Simulation summary

compound	symmetry	case	method	remark	energy difference ΔE with respect to the P-6m2 phase [meV per atom]
wurtzite SiC	-	hexagonal wurtzite as starting point	r²SCAN	doubtful: it includes the strain energy of another functional's geometry	-505.6
InAlN2	Pna21	-	r²SCAN	-	-397.6
rock-salt BN	-	-	LDA (VWN)	doubtful: it includes the strain energy of another functional's geometry	1665